Calculated properties

When RuO2 (rutile, P42/mnm) is measured, the bulk modulus is 270 GPa (K' assumed 4). Calculations on ruthenium oxide (RuO$_2$) (Pbcn, No. 60) with DFT-r2SCAN yield a K$_0$ of 252 GPa.

Calculations on MnV2Ti5C8 (#139) with DFT-r2SCAN yield a K$_0$ of 274 GPa.

Calculations on Mg$_2$Sb$_2$O$_7$ (Fd-3m, No. 227) with DFT-r2SCAN yield a K$_0$ of 166 GPa.

Calculations on BiHg$_3$Se$_4$I (P6$_3$mc, No. 186) with DFT-r2SCAN yield a K$_0$ of 21 GPa.

Calculations on VRuAs (P-62m, No. 189) with DFT-r2SCAN yield a K$_0$ of 189 GPa.

With r2SCAN+D4, we obtain for ZnSb$_2$ (P-3m1, No. 164) a K$_0$ of 45 GPa.

Calculations on ScVO(PO$_4$) (C2/c, No. 15) with r2SCAN+U yield a K$_0$ of 160 GPa.

Calculations on NiCr2GeO6 (Pnma) with r2SCAN+U yield a K$_0$ of 158 GPa.

With DFT-r2SCAN, we obtain for CoNi$_8$ (I4/mmm, No. 139) a K$_0$ of 223 GPa.

With DFT-r2SCAN, we obtain for MgCo2Be8Si (P-4m2) a K$_0$ of 151 GPa.

Calculations on Lu$_4$FeCo$_3$C$_4$ (P-4m2, No. 115) with DFT-r2SCAN yield a K$_0$ of 139 GPa.

With r2SCAN+rVV10, we obtain for Sb$_2$B$_9$N$_9$ (P321, No. 150) a K$_0$ of 99 GPa.